crystal & space group & system & method & remark & result \\
\hline
LaPtAs & P63/mmc & neutral Pt-on-As antisite, 36-atom cell & GGA-PBEsol & - & average DOS within approximately ±0.4 eV of the Fermi level 0.330 states/eV per atom \\
Rh5Sn & #65 & neutral Sn vacancy, 36-atom simulation cell & HSE & - & average DOS within approximately ±0.4 eV of the Fermi level 0.814 states/eV per atom \\
La3Rh2Pt7 & #12 & neutral Pt vacancy (7-fold site), 36-atom simulation cell & HSE & - & average DOS within approximately ±0.4 eV of the Fermi level 0.524 states/eV per atom \\
PdCu4 & #12 & - & LDA & - & average DOS within approximately ±0.4 eV of the Fermi level 0.316 states/eV per atom \\
alpha-FeSi2 & - & Ir substituting for Si, 1 of 16 replaced & r²SCAN & - & average DOS within approximately ±0.4 eV of the Fermi level 0.327 states/eV per atom \\
Ca3Al2Si2 & C2/m & - & r²SCAN & - & average DOS within approximately ±0.4 eV of the Fermi level 0.279 states/eV per atom \\
Yb9Si13Ge2 & P1 & close pair & r²SCAN & doubtful & average DOS within approximately ±0.4 eV of the Fermi level 4.099 states/eV per atom; defect–defect interaction energy (negative if attractive) -0.290 eV \\
Zr6IrTe2 & #157 & neutral antisite Ir on the Te sublattice, 27-atom simulation cell & HSE12s & - & average DOS within approximately ±0.4 eV of the Fermi level 0.621 states/eV per atom \\
LaCu2Zn2 & I4/mmm & Mn substituting for Cu, 1 in 10 & r²SCAN & - & average DOS within approximately ±0.4 eV of the Fermi level 0.657 states/eV per atom; spin polarization P close to the Fermi level -6.20 %; total spin moment per cell 3.015 μB; maximum site-projected spin moment 3.905 μB \\
Hf4NO & #2 & neutral B in an interstitial position, 36-atom simulation cell & HSE12 & - & average DOS within approximately ±0.4 eV of the Fermi level 0.292 states/eV per atom \\
La2GaAl7 & #115 & - & GGA-PBEsol & - & average DOS within approximately ±0.4 eV of the Fermi level 0.483 states/eV per atom \\
La2Ni3CuAs4 & #115 & - & GGA-PBEsol & - & average DOS within approximately ±0.4 eV of the Fermi level 0.379 states/eV per atom \\